HSE06 run on Cd2SeS (P3m1), superlattice with a 4 + 4 repeat finished: computed electronic band gap = 1.60 eV